Calculated properties

SnHfO4 (Cmmm) by HSE06@PBE -> calculated energy band gap 3.91 eV
Ba₂Sr₂TeSe₃ (No. 123), 1/1 SL by PET-OMat-S (machine-learned potential) -> Voigt–Reuss–Hill shear modulus 21.90 GPa, modulus of elasticity (Hill average) 54.49 GPa, Γ-point frequency of the computational cell's topmost phonon branch 143.7 1/cm, Poisson's ratio (Voigt–Reuss–Hill average) 0.244, longitudinal acoustic velocity (polycrystalline average) 3.728 km s⁻¹, vt (polycrystal) 2.170 km s⁻¹
zinc-blende AlAs (F-43m) by PBEsol -> Vickers hardness predicted by an empirical model 5.842 GPa, longitudinal acoustic velocity (polycrystalline average) 5.773 km s⁻¹, vt (polycrystal) 3.275 km s⁻¹, θD from elastic constants 378.7 K [expt.: Vickers hardness 5 GPa (zincblende), longitudinal speed of sound 5.7 km/s (approximate, derived from GaAs/AlAs superlattice line frequencies with elastic model, along growth axis, Raman folded acoustic phonons), Debye temperature 417 K (sphalerite)]
Cu2TlInSe4 (I-4) by mBJ -> calculated energy band gap 0.00 eV
Mn₂Cu₂Cd₂AlIn (No. 99), 1/1 SL by r2SCAN (remark: doubtful: it includes the strain energy of another functional's geometry) -> formation enthalpy -0.01 eV/atom
Al4SbAs3 (P3m1) by PET-MAD-S 1.6 (machine-learned potential) -> formation enthalpy -0.49 eV/atom
AlInGaP2As (Pmm2), 1 + 1 superlattice by PET-MAD-S 1.6 (machine-learned potential) -> Voigt–Reuss–Hill shear modulus 38.94 GPa, modulus of elasticity (Hill average) 98.42 GPa, Poisson's ratio (Voigt–Reuss–Hill average) 0.264, Vickers hardness predicted by an empirical model 5.881 GPa, longitudinal acoustic velocity (polycrystalline average) 5.367 km s⁻¹, vt (polycrystal) 3.041 km s⁻¹
Li₂Mg₂BiAs (No. 99), 1/1 SL by PBEsol -> density 4.786 g/cm3, mean NN distance 2.718 Å, unit-cell edge length a 4.108 Å, length of lattice vector c 7.120 Å, average distance between As and its 9 nearest neighbours 2.780 Å, average distance between Bi and its 9 nearest neighbours 2.937 Å
SbGaSe₂S, 2D slab by PBE+D3(BJ) -> formation enthalpy -0.33 eV/atom
MgCdZn₂O₄ (No. 156), 1/1 SL by PBEsol -> density 5.343 g/cm3, mean NN distance 1.991 Å, unit-cell edge length a 3.316 Å, length of lattice vector c 10.82 Å, average distance between Cd and its 4 nearest neighbours 2.162 Å, average distance between Mg and its 4 nearest neighbours 1.988 Å
Y2Ir2MgAl (Pmma), 2 + 2 superlattice by PBEsol -> average distance between Mg and its 6 nearest neighbours 2.702 Å
WSSe, 2D slab, double layer, interlayer rotation 180°, S at the W top site by HSE06@PBE (remark: doubtful) -> electron affinity 2.98 eV